First-principles data

When Ga2SeTe2 (Cc) is calculated with TASK, the direction-averaged hole mass mh (harmonic mean) is 0.540 m_0.
When ordered Mg3Si0.5Sn0.5 (Amm2) is calculated with r2SCAN+SOC, the calculated bandgap is 0.0 eV.
We ran PBEsol on Re4S4Se3Te (R3m) and found that its vL (polycrystal) is 4.236 km s⁻¹, its S-wave velocity of the polycrystalline material is 2.405 km s⁻¹ and its Debye temperature from elastic constants is 297.9 K.
We ran MACE-MPA-0 (machine-learned potential) on W2IrCu (I4/mmm) and found that its K0 is 330 GPa.
We ran LDA on Al2GeSe (I-42d) and found that its calculated bandgap is 1.1 eV.
We ran LDA on AgGaSe3Zn (Cm) and found that its density of states N(E) averaged over approximately EF ± 0.2 eV is 0.038 states/eV per atom.
When AgAlCu (P-3m1) is calculated with r2SCAN, the density of states N(E) averaged over approximately EF ± 0.2 eV is 0.213 states/eV per atom, the direction-averaged Drude plasma frequency is 7.872 eV, the unscreened plasma energy in the basal plane is 8.193 eV, the ωp ∥ c is 7.187 eV, the direction-averaged resistivity scaling figure of merit (ρ0λ) is 10.23 10⁻¹⁶ Ω m² and the ρλ figure of merit for basal-plane transport is 9.450 10⁻¹⁶ Ω m².
When Ag2Se3Si (P21/c) (under uniaxial strain of -1.2% in the [010] direction) is calculated with r2SCAN50, the calculated bandgap is 4.3 eV.
We ran r2SCAN on CaF2-type NiSi2 ((110) in-plane biaxial strain of +2.25%, no out-of-plane cell relaxation) and found that its lowest zone-center optical phonon frequency (negative if imaginary) is 279.5 1/cm.
We ran PBEsol on Ca2AuAs (R3m) and found that its second-order elastic constant C44 is 17.72 GPa, its Poisson's ratio (Hill) is 0.314, its vL (polycrystal) is 3.393 km s⁻¹, its S-wave velocity of the polycrystalline material is 1.767 km s⁻¹ and its Debye temperature from elastic constants is 196.1 K.
When Ag3AlLa (Cm) is calculated with PBEsol, the density of states N(E) averaged over approximately EF ± 0.2 eV is 0.501 states/eV per atom, the G_Hill is 14.52 GPa, the isotropic Young's modulus in the Voigt–Reuss–Hill (VRH) scheme is 40.94 GPa, the direction-averaged Drude plasma frequency is 4.172 eV, the direction-averaged resistivity scaling figure of merit (ρ0λ) is 15.88 10⁻¹⁶ Ω m² and the Poisson's ratio (Hill) is 0.409.
When Cs2SrFeO6 (Fm-3m) is calculated with r2SCAN+SOC (remark: not the ground state), the total magnetic moment per atom is 0.0 μB/atom.
When BaPb2V6O18 (C2) (+1.5% shear strain between [001] and [010]) is calculated with HSE06, the calculated bandgap is 4.1 eV.
We ran r2SCAN+rVV10 on CdCl2FTl (P21/m) and found that its mean atomic volume is 24 Å^3/atom.
When AlInN2 (P-4m2) (+3% uniaxial strain along [100]) is calculated with HSE06, the calculated lowest direct bandgap is 2.133 eV. Experimentally, Al0.5In0.5N (alloy, wurtzite, P63mc) has an optical gap of 2.56 eV (film, sputtered on sapphire, degenerate n-type 10^20-10^21 cm-3, Burstein-Moss shifted).
When O3SrTi (P21/m) (under uniaxial strain of +1.5% in the [001] direction) is calculated with r2SCAN+D3(BJ)-ATM, the mean electronic dielectric constant ε∞ is 3.338 and the mean long-wavelength refractive index is 1.827. Measurements on unstrained O3SrTi (Pm-3m) find a refractive index of 2.409 (single crystal, at 589 nm, Verneuil boule). Measurements on unstrained O3SrTi (perovskite, Pm-3m) find an electronic permittivity of 5.2.
We ran PET-MAD-S 1.6 (machine-learned potential) on Mo2W5 (R-3m) and found that its K0 is 225 GPa.
We ran HSE06 on F6FrOs (R-3) and found that its mean atomic volume is 21 Å^3/atom.
We ran OFR2 on CuIrMg4 (P4/mmm) and found that its mean atomic volume is 20 Å^3/atom.
When In3Al2N5 (I-4m2) is calculated with r2SCAN, the ρ is 5.834 g/cm3, the ⟨dNN⟩ is 2.035 Å, the unit-cell edge length a is 3.350 Å, the c-axis length is 23.77 Å and the avg. NN distance at the N site (4 neighbors) is 2.059 Å.
We ran SG4 on HfSbSr (I4/mmm) and found that its second-order elastic constant C33 is 54.49 GPa, its second-order elastic constant C44 is 31.47 GPa, its Poisson's ratio (Hill) is 0.235, its vL (polycrystal) is 3.392 km s⁻¹, its S-wave velocity of the polycrystalline material is 1.997 km s⁻¹ and its Debye temperature from elastic constants is 215.9 K.
We ran revTPSS on L21 AlRu2Ta and found that its mean atomic volume is 14 Å^3/atom.
We ran HSE06 on Al2CdPd9 (P-3m1) and found that its calculated bandgap is 0.0 eV.
We ran MACE-MPA-0 (machine-learned potential) on Zn3Al2Te6 (R3) and found that its K0 is 34 GPa.